Simulation summary

crystal & symmetry & system & functional & result \\
\hline
Ti3Ni3Ge2Si & P-62m & neutral Si-on-Ge antisite, 27-atom cell & LDA & density of states within about 0.4 eV of the Fermi level 0.732 states/eV per atom \\
monoclinic In$_7$As$_2$Sb$_5$ & C2/m, #12 & neutral Vac$_\text{In}$ defect (site 1 of 4), 42-atom simulation cell & r²SCAN & mean outward shift of the defect site's first shell of neighbours -0.468 Å; largest shift of a host atom 0.938 Å \\